Calculations on Ni2AuInSb (space group P3m1) with PBEsol yield a computed band gap of 0.00 eV.

Calculations on wurtzite ZnS ([112̄0]–[11̄00] shear strain: +1.2%) with PBEsol yield a computed band gap of 1.90 eV. Measurements on unstrained ZnS (2H, P63mc) find a band gap of 3.91 eV (2 K, gap at Gamma).

With r2SCAN0, we obtain for BiSbS3 (space group R3m) a computed band gap of 1.54 eV.

With RPBE, we obtain for PtPdNiSi (space group Pmc2₁, No. 26) a computed band gap of 0.00 eV.